Crystal  Case  Theory  Remark  Zero-point correction to the reaction energy (from the separated reactants to the product) [eV]
H-terminated Si(110) except at the reaction site  reaction Ge2H6(g) → GeH3* + GeH3* (dissociative adsorption) at two bonded surface atoms (bare Si and bare Si), slab model with a 1.25 nm² lateral cell  r2SCAN+rVV10  other bonds change too; the product isn't quite the equation's  0.00